DFT results

Within r2SCAN meta-GGA, InAs in F-43m (in shear on (001) along [100], other stresses relaxed) is found to have an interatomic distance of the most elongated In-As neighbor pair at 17.5% applied shear strain of 2.719 Å, an interatomic distance of the most elongated In-As neighbor pair at 21% applied shear strain of 2.738 Å, an interatomic distance of the most elongated In-As neighbor pair at 24.5% applied shear strain of 2.755 Å, an interatomic distance of the most elongated In-As neighbor pair at 28% applied shear strain of 2.768 Å, an interatomic distance of the most elongated In-As neighbor pair at 29.8% applied shear strain of 2.772 Å and an interatomic distance of the most elongated In-As neighbor pair at 30.6% applied shear strain of 2.775 Å.